DFT results

ZnCa₃ [No. 62] by r2SCAN meta-GGA → lattice constant a 7.902 Å, lattice constant b 10.13 Å, lattice constant c 6.877 Å, density 2.240 g/cm³, mean distance to the nearest neighbour 3.075 Å, shortest distance between two atoms 3.041 Å [lab value: ZnCa3 (Re3B type, Cmcm): density 2.2 g/cm³ (X-ray density, X-ray diffraction)]